Calculated properties

wolframite-type scandium tantalate, substitutional Al on the Ta site, substitution level 1/4 by AK13 => calculated largest gap near EF 3.005 eV, calculated ε(lowest unoccupied) − ε(highest occupied) 1.065 eV
Ni2La2O5 [No. 15], substitutional Cl on the O site (4-fold site), substitution level 1/20 by HSE06 hybrid DFT => calculated largest gap near EF 1.612 eV, calculated ε(lowest unoccupied) − ε(highest occupied) 0.000 eV, total magnetic moment per cell 7 Bohr magnetons, highest spin magnetic moment among all atomic sites 1.646 Bohr magnetons